Computed values

Task: estimate the the study of a defect (r2SCAN+rVV10, against HSE06's band edges) result for a H interstitial defect in LiAgZnSnTe4 in I-4, no. 82.
Answer: defect formation enthalpy at mid-gap E_F under the growth conditions most favourable to the defect 1.66 eV

Q: What does HSE give for CuBe4Te3SeI in P1, no. 1?
A: The E_f is -0.5 eV atom⁻¹.

Task: estimate the r²SCAN result for the (100) facet of NiIn14Ge6S28 in P-1, no. 2.
Answer: specific surface energy 0.3 J m⁻²

Q: What does r²SCAN give for skutterudite PrOs4As12 (remark: 4f moments left out)?
A: The net magnetic moment μ is 0.0 μB/atom.

Q: What does r²SCAN give for the (001) facet of Ru4Zn2Si3 (ruthenium zinc silicide) in I4/mmm, no. 139 (slab: large)?
A: The ΔE_ads(CO) at the r²SCAN level is -0.62 eV.

Q: What does r²SCAN give for the (10-12) facet of Ta2WC3 (tantalum tungsten carbide) in P-3m1, no. 164?
A: The specific surface energy is 1.4 J m⁻².

Q: What does r²SCAN give for the (100) facet of Ag3Cu4O8 (silver copper oxide) in P-1, no. 2?
A: The work function φ is 6.4 eV.

Q: What does r²SCAN give for Sr6Mg16Zn7 in Fm-3m?
A: The volume per atom is 24 Å³ per atom.

Q: What does band alignment (HSE06, as a correction to r2SCAN+rVV10) give for the (100) facet of In(SeO4)(OH) in P-1, no. 2 (against: Si) (remark: about 0.9 eV more on a face of like energy)?
A: The CBO with respect to Si (HSE06) is -1.55 eV and the HSE06 carrier barrier min(ΔE_c, ΔE_v) from Si is -1.55 eV.

Task: estimate the r²SCAN result for the (21-34) facet of Y6Hf7P14 (yttrium hafnium phosphide) in R-3, no. 148.
Answer: work function φ 3.8 eV

Q: What does r2SCAN+rVV10 give for the (100) facet of rock-salt lanthanum monotelluride?
A: The specific surface energy is 0.6 J m⁻².

Task: estimate the r2SCAN+U result for CmTi2O6 in C2/m.
Answer: bulk elastic modulus 142 GPa

Q: What does r²SCAN give for HfTaN3 (hafnium tantalum nitride) in R3c, no. 161?
A: The G is 98 GPa and the Young's modulus E is 259 GPa.

Task: estimate the r²SCAN result for a neutral vacant O site in ZnTa2O6 (zinc tantalate) in P-31m, no. 162 (O-rich conditions).
Answer: ΔE_f 6.3 eV

Task: estimate the HSE result for CdZn4Be3Se8 (cadmium zinc beryllium selenide) in P1, no. 1.
Answer: calculated E_g^dir 2.94 eV

Q: What does r²SCAN give for the (100) facet of sulvanite-type copper vanadium selenide (remark: may be polar)?
A: The specific surface energy is 0.6 J m⁻².

Q: What does r²SCAN give for the (110) facet of Al2GeS in I-42d, no. 122?
A: The specific surface energy is 0.8 J m⁻².

Task: estimate the r²SCAN result for NaNbN2 in Pna21.
Answer: G 36 GPa and Young's modulus E 92 GPa

Q: What does HSE give for Sm3ReO8 in P21/c (remark: 4f levels left out)?
A: The calculated E_g^dir is 3.09 eV.

Task: estimate the r²SCAN result for Y2Co9Si in Immm.
Answer: net magnetic moment μ 1.2 μB/atom

Task: estimate the HSE result for TlBO2 (thallium(I) metaborate) in P4_1, no. 76.
Answer: calculated E_g^dir 3.72 eV

Task: estimate the r²SCAN result for the (10-14) facet of Ta5CN4 in R-3m, no. 166.
Answer: work function φ 4.7 eV

Task: estimate the r²SCAN result for Mn3Al2B2 (manganese aluminum boride) in Cmmm, no. 65.
Answer: volume per atom 11 Å³ per atom

Task: estimate the r²SCAN result for ThGa3 intermetallic in P6_3/mmc, no. 194.
Answer: E_f -0.6 eV atom⁻¹

Q: What does r²SCAN give for TiSnF6 (titanium tin fluoride) in P2_13, no. 198?
A: The crystallographic density D_x is 3.60 g cm⁻³ and the E_coh is 4.84 eV atom⁻¹.

Q: What does r2SCAN+rVV10 give for the (301) facet of KLi2SbTe4 in I-42m, no. 121 (remark: perhaps lowered by a distortion)?
A: The specific surface energy is 0.3 J m⁻².

Q: What does r²SCAN give for La2GaAlO6 (lanthanum gallium aluminum oxide) in R-3, no. 148?
A: The crystallographic density D_x is 6.89 g cm⁻³, the energy above the convex hull of competing phases is 4 meV atom⁻¹ and the E_coh is 6.42 eV atom⁻¹.

Q: What does r2SCAN+rVV10 give for AgBiS2 (silver bismuth disulfide) in P4/mmm, no. 123?
A: The E_f is -0.2 eV atom⁻¹.
Experimentally, AgBiS2 (phase not stated) has a formation enthalpy of -118.6 kJ/mol, or -0.3073 eV/atom (298 K, EMF).

Q: What does GGA-PBEsol give for La6Cu5Sb8 (lanthanum copper antimonide) in I-4, no. 82?
A: The crystallographic density D_x is 7.70 g cm⁻³, the energy above the convex hull of competing phases is 2 meV atom⁻¹ and the density of states at the Fermi energy is 0.34 per eV per atom.

Task: estimate the r2SCAN+U result for Y6WMo5O18 (yttrium tungsten molybdenum oxide) in P2_1, no. 4.
Answer: crystallographic density D_x 6.64 g cm⁻³

Q: What does r²SCAN give for K3AgHgSb2 (potassium silver mercury antimonide) in Pc, no. 7?
A: The bulk elastic modulus is 13 GPa.

Task: estimate the HSE result for Sr2Ta2O7 (strontium pyrotantalate) in Cmc2_1, no. 36.
Answer: calculated E_g^dir 4.50 eV
Measurements on Sr2Ta2O7 (Cmcm) find a band gap of 4.55 eV (powder).